Calculated properties

* P3121 AlPO4(10-10) on R3m InGaZnO4(11-20): r2SCAN+rVV10 with HSE06 band edges valence band offset E_v(AlPO4) − E_v(InGaZnO4) -1.26 eV, conduction band offset E_c(AlPO4) − E_c(InGaZnO4) 3.59 eV
* cubic BP (111)B/rhombohedral YOF (0001) heterointerface: r2SCAN+rVV10 with HSE06 band edges valence band offset E_v(BP) − E_v(YOF) 0.939 eV, conduction band offset E_c(BP) − E_c(YOF) -3.77 eV